According to PBE+D3(BJ), orthorhombic Sn7ZnO8 (Pmm2, No. 25) (-1.5% biaxial (001) strain at constant perpendicular cell length) has a me* of 0.36 m₀. At the DFT-PBEsol level, rhombohedral Ga6AlP2As5 (R3m, No. 160) (-2% strain applied along the [0001] axis) shows a me* of 0.08 m₀.